Simulation summary

orthorhombic lanthanum tantalate / HSE06@PBE / calculated band-gap energy 5.28 eV
orthorhombic tantalum niobium nitride TaNbN2 (Imm2, #44), -3% (100) biaxial strain, out-of-plane dimension fixed / PBE / electronic DOS in a window of about ±0.2 eV centered on the Fermi energy 0.078 states/eV per atom